Computed values

trigonal Ca2(CO3)I2 (No. 150); DFT (r2SCAN); D_calc 3.27 g/cm³; energy of cohesion 5.03 eV atom⁻¹
Cd2GaTe2I3 (P3m1); DFT (r2SCAN); D_calc 5.42 g/cm³; energy relative to competing phases 40 meV atom⁻¹; energy of cohesion 2.24 eV atom⁻¹
RbVMoO6 (Cc); DFT (r2SCAN); D_calc 4.09 g/cm³; energy relative to competing phases 9 meV atom⁻¹; energy of cohesion 5.46 eV atom⁻¹
monoclinic Ag2Nb4O11 (No. 9); DFT (r2SCAN); D_calc 6.09 g/cm³; energy relative to competing phases 4 meV atom⁻¹; energy of cohesion 6.11 eV atom⁻¹
rhombohedral KPbBr3 (potassium lead tribromide) (No. 148); r²SCAN+rVV10; D_calc 4.27 g/cm³; energy of cohesion 3.09 eV atom⁻¹
rock-salt indium nitride; DFT (r2SCAN); D_calc 8.48 g/cm³; energy of cohesion 3.52 eV atom⁻¹; vs observed: InN (wurtzite, P63mc): density 6.88 g/cm³ (300 K), cohesive energy 175 kcal/mol
RbMgSF (P3m1); DFT (r2SCAN); D_calc 2.84 g/cm³; energy relative to competing phases 47 meV atom⁻¹; energy of cohesion 3.91 eV atom⁻¹
Li4AlH3O2 (R-3m); r²SCAN+D4; D_calc 1.86 g/cm³; energy relative to competing phases 27 meV atom⁻¹
cubic CuSeS (No. 198); DFT (r2SCAN); D_calc 5.47 g/cm³; energy relative to competing phases 53 meV atom⁻¹; energy of cohesion 3.26 eV atom⁻¹; Fermi-level density of states 0.53 per eV per atom
trigonal BiTeBr (bismuth tellurobromide) (No. 156); r²SCAN+rVV10; D_calc 6.57 g/cm³; energy relative to competing phases -38 meV atom⁻¹; energy of cohesion 2.73 eV atom⁻¹; vs observed: density 6.65 g/cm³ (experimental density)
orthorhombic Ba3Ag2 (No. 65); DFT (r2SCAN); D_calc 4.97 g/cm³; energy relative to competing phases 8 meV atom⁻¹; energy of cohesion 2.58 eV atom⁻¹; Fermi-level density of states 0.87 per eV per atom
hexagonal RhSeCl (No. 186); DFT (r2SCAN); D_calc 5.45 g/cm³; energy relative to competing phases -68 meV atom⁻¹; energy of cohesion 3.83 eV atom⁻¹
TeO2 (P3121); DFT (r2SCAN); D_calc 5.60 g/cm³; energy relative to competing phases -61 meV atom⁻¹; energy of cohesion 3.71 eV atom⁻¹; vs observed: TeO2 (P41212): cohesive energy 3.57 eV per atom (heats of formation); TeO2 (paratellurite, P41212): density 6 g/cm³ (293 K)
hexagonal SrPd3Zn2 (No. 191); DFT (r2SCAN); D_calc 8.04 g/cm³; energy relative to competing phases 23 meV atom⁻¹; energy of cohesion 3.49 eV atom⁻¹; Fermi-level density of states 0.30 per eV per atom
trigonal SrCa2I6 (No. 162); r²SCAN+rVV10; D_calc 4.05 g/cm³; energy relative to competing phases 30 meV atom⁻¹; energy of cohesion 3.53 eV atom⁻¹
rhombohedral AuScS2 (No. 166); DFT (r2SCAN); D_calc 5.59 g/cm³; energy relative to competing phases 24 meV atom⁻¹; energy of cohesion 4.73 eV atom⁻¹